When a (10-10) slab of Sc2AlN3 (scandium aluminum nitride) (space group P-3m1) (t_film = 10.8 Å) is calculated with PET-OMat-S (machine-learned potential), the surface energy σ is 2.77 J m-2.

We ran DFT (PBE) on Cd2SSe (space group P4/mmm) (remark: doubtful) and found that its density of states within about 0.4 eV of the Fermi energy is 0.099 states/eV per atom.

We ran r2SCAN meta-GGA on the (11-20) surface of Cd2HgS2Te (space group P3m1) (4.3 Å film) and found that its valence band maximum below the vacuum level is 5.81 eV.

We ran DFT (PBEsol) on a (10-10) slab of wurtzite aluminium phosphide (space group P63mc) (t_film = 6.7 Å) and found that its calculated band gap is 1.72 eV. When bulk AlP (F-43m) is measured, the band gap is 2.45 eV (300 K).

When a nanosheet of AlIn2GaSe4 (aluminum indium gallium selenide) is calculated with HSE06 hybrid DFT (remark: doubtful), the electron affinity χ is 4.07 eV.

When HfZr2N3 (hafnium zirconium nitride) (space group I4/mmm) is calculated with rev-vdW-DF2, the density of states within about 0.2 eV of the Fermi energy is 0.313 states/eV per atom.

When a neutral arsenic vacancy (VAs) in In2Al2P3As (space group P1) (32-atom supercell, +0.5% in-plane biaxial strain, (001)-oriented in the ordered crystal's frame, pure-element reservoirs) is calculated with MACE-MPA-0 (machine-learned potential), the E_form is 2.57 eV.

When CsRb4Ca2As3 (cesium rubidium calcium arsenide) (space group I4/mmm) is calculated with HSE06 hybrid DFT, the calculated minimum direct energy gap is 0.372 eV.

When Ag3Sb (silver antimonide) (space group Pmmn) is calculated with optB88-vdW, the density of states within about 0.2 eV of the Fermi energy is 0.257 states/eV per atom.

When a (1 0 0) slab of stishovite (silicon dioxide) (space group P42/mnm) (t_film = 14.8 Å) is calculated with non-SCC DFTB (tight binding), the surface energy σ is 0.88 J m-2. Measurements on SiO2 (phase not stated) find a mean surface energy of 0.3 J/m².

We ran DFT-LDA on copper on the manganese site (CuMn) in MnFeNi2 intermetallic (space group I-4m2) (dopant: Cu, 20%) (remark: doubtful: the cell may not be fully relaxed) and found that its lattice parameter along the a axis is 3.453 angstrom, its lattice parameter c is 6.868 angstrom, its average distance from the dopant site to its 12 nearest neighbors is 2.456 angstrom and its volumetric strain based on volume per atom is 3.303 %.

When a neutral yttrium-on-gallium antisite (YGa) (7-fold site) in LiYGa4 intermetallic (space group P-6m2) (periodic cell with 36 atoms) is calculated with DFT (PBE), the density of states within about 0.4 eV of the Fermi energy is 0.275 states/eV per atom.